Simulation summary

DFT (LDA) predicts that Ni₂MoGe₂Si₄ (C222) (in the unit cell of Ti₂MoGe₂Si₄) has a theoretical bandgap of 0.0 eV.
DFT-HSE06 gives LaPt₃B (P4mm) a theoretical bandgap of 0.0 eV.
DFT-HSE06 gives KLuTe₂ (P6₃/mmc) a theoretical bandgap of 2.1 eV.
r²SCAN+rVV10 predicts that FeCo₃Pt₄Ni₆ (Pm) has a theoretical bandgap of 0.0 eV.